Task: estimate the DFT (PBEsol) result for the (0001) surface of Na (P63/mmc) (6.2 Å film).
Answer: DOS near E_F (about ±0.2 eV) 0.480 states/eV per atom

Q: What does DFT (PBEsol) give for monoclinic AuNi2 (C2/m, monoclinic)?
A: The net spin moment is 0.36 μB per atom.

Task: estimate the PBE+D3(BJ) result for MoVS3Te (P3m1).
Answer: lattice constant a 3.239 Å and unit cell dimension c 12.07 Å

Task: estimate the DFT (PBE) result for a (10-10) film of Zr (about 11 Å thick).
Answer: DOS near E_F (about ±0.2 eV) 1.403 states/eV per atom

Q: What does r2SCAN meta-GGA give for Li2SeS (P63mc)?
A: The density ρ is 2.917 g/cm3, the average distance from each atom to its closest neighbor is 2.463 Å, the lattice constant a is 4.073 Å, the unit cell dimension c is 9.897 Å, the mean S NN distance is 2.290 Å and the mean Se NN distance is 2.290 Å.

Q: What does rSCAN give for tetragonal BSbO4 (I-4, tetragonal)?
A: The theoretical minimum direct band gap is 3.678 eV.

Q: What does HSEsol give for the (0001) surface of WSn2 (P6222) (5.0 Å film)?
A: The theoretical band gap is 0.00 eV.

Q: What does r2SCAN meta-GGA give for R8 Ge(10-10) surface (slab thickness 9.4 Å, H-passivated)?
A: The theoretical minimum direct band gap is 0.916 eV.

Q: What does DFT (PBEsol) give for Zn substituting for Al in Fe2AlO4 spinel (Fd-3m) (1 in 4)?
A: The lattice constant a is 8.127 Å, the mean dopant-site bond length (CN = 4) is 1.939 Å and the volume change per atom is -4.750 %.

Task: estimate the PET-OMat-S (machine-learned potential) result for rhombohedral ordered Mg0.2Zn0.8S0.2Se0.8 (R3m, rhombohedral).
Answer: volume per atom 23.6 A^3/atom

Q: What does DFT (PBEsol) give for F at the O position (F_O) (site 1 of 3) in orthorhombic Ir3RuO8 (Cmmm, orthorhombic) (doped with 6.25% fluorine)?
A: The DOS near E_F (about ±0.4 eV) is 0.468 states/eV per atom.

Task: estimate the DFT (PBEsol) result for a neutral Cs vacancy (site 1 of 2) in Cs2Mg2Br3I3 (P-6m2) (30-atom cell) (remark: doubtful).
Answer: net spin magnetic moment per cell 0.128 μB and largest local spin magnetic moment μ_spin 0.009 μB

Task: estimate the RPBE result for the (110) surface of monoclinic CoGe (C2/m) (10.7 Å film).
Answer: DOS near E_F (about ±0.2 eV) 0.795 states/eV per atom

Q: What does DFT (PBE) give for monoclinic ordered Zr0.25Ti0.75N(010) surface (C2/m, monoclinic) (7.6 Å thin film) (remark: doubtful: it includes the strain energy of another functional's geometry)?
A: The γ_surf is 2.74 J m-2.

Task: estimate the DFT (PBE) result for orthorhombic ordered Ga0.6Al0.4P0.4As0.6(100) surface (Imm2, orthorhombic) (4.0 Å thin film).
Answer: average distance from each atom to its closest neighbor 2.353 Å, distance between the top and bottom atomic planes of the slab 2.847 Å and smallest interatomic separation 2.307 Å

Task: estimate the DFT (PBE) result for Sb at the Ge position (Sb_Ge) (4-fold site) in monoclinic ordered Sn0.5Ge2Si0.5N4 (C2/m, monoclinic) (1 of 8 replaced) (remark: doubtful: it includes the strain energy of another functional's geometry).
Answer: substitution energy E_sub 2.50 eV